- MgPb4S5 (Immm), V_Pb[0] defect (site 2 of 2), 30-atom cell, from the pure elements: TM (remark: doubtful: it includes the strain energy of another functional's geometry) E_form 2.24 eV
- AgBa2Ge3Zn4 (P-4m2), V_Zn[0] defect (site 2 of 3), 40-atom cell, from the pure elements: HSE06 hybrid DFT (remark: doubtful: it includes the strain energy of another functional's geometry) E_form 1.01 eV
- C2HfTaV (R3m), Ta_Hf[0] defect, 35-atom cell, from the pure elements: DFT (PBEsol) E_form -0.06 eV
- Al5As5GaSb (P3m1), As_Al[0] defect (site 1 of 5), 48-atom cell, from the pure elements: DFT-LDA (remark: doubtful: it includes the strain energy of another functional's geometry) E_form 2.12 eV
- YSc2In3N6 (Pmm2), neutral In vacancy (site 3 of 3), 24-atom cell, from the pure elements: DFT-LDA (remark: doubtful: it includes the strain energy of another functional's geometry) E_form 4.40 eV
- CsC (P31m), neutral C interstitial, 36-atom cell, C-rich: r2SCAN meta-GGA E_form 0.70 eV
- La4Pt (I4/m), neutral Pt vacancy, 25-atom cell, Pt-rich: HSE06 hybrid DFT (remark: doubtful: it includes the strain energy of another functional's geometry) E_form 2.69 eV
- Ga3Sr2 (Cmcm), H_i[0] defect, 50-atom cell, Sr-rich: SevenNet-0 (machine-learned potential) E_form -0.52 eV
- Hf2ZnC (R-3m), neutral Zn vacancy, 28-atom cell, from the pure elements: DFT (PBEsol) E_form 1.69 eV
- Al2In3P4Sb (Cm), In_Al[0] defect (next to 3 P and 1 Sb), 30-atom cell, from the pure elements: DFT (PBEsol) E_form 0.25 eV
- HfAu2 (I4/mmm), neutral Au-on-Hf antisite, 27-atom cell, Hf-rich: r2SCAN meta-GGA E_form 2.24 eV
- GeSe4Sr3 (Pmn2_1), V_Ge[0] defect, 32-atom cell, from the pure elements: SevenNet-0 (machine-learned potential) (remark: doubtful: the cell, or its vacuum, may be too small for this result) E_form 0.93 eV
- Pb3SnSe4 (P-1), neutral Sn vacancy, 32-atom cell, from the pure elements: DFT-LDA (remark: doubtful: it includes the strain energy of another functional's geometry) E_form 1.67 eV
- In3Mg2Rh (Pmma), V_Mg[0] defect (10-fold site), 24-atom cell, from the pure elements: DFT (PBEsol) E_form 1.28 eV
- AcCl4K (P4/mmm), K_Ac[0] defect, 24-atom cell, from the pure elements: r2SCAN meta-GGA E_form 8.87 eV
- AgGaBr2I2 (P1), neutral Ga-on-Br antisite (site 1 of 2), 30-atom cell, from the pure elements: HSE06 hybrid DFT E_form 2.54 eV